compound & system & functional & remark & ¹¹⁵In NQCC (C_Q) [MHz] \\
\hline
non-crystalline InGaZnO₄ & In atom (bonded to 5 O; 3.77 Å from the defect) at interstitial H (charge +1; as a hydroxyl; nearest metals Ga at 2.3 Å, In at 2.5 Å, Zn at 2.5 Å, In at 2.8 Å and In at 3.4 Å) & LAK on r2SCAN geometries & such values missed their lab check, which had only other elements; a learned potential made the glass; includes a lasting rearrangement of the glass & -227 \\